Calculations on PdLa2Te3 in No. 160 (no spin) with PBE yield an energy of formation of -1.28 eV per atom.